DFT results

compound	symmetry	method	energy measured from that of the Cm ordering with an unlike-pair fraction of 39% [meV atom⁻¹]
ordered Cd0.5Hg0.5Te	Cm	r²SCAN	0.395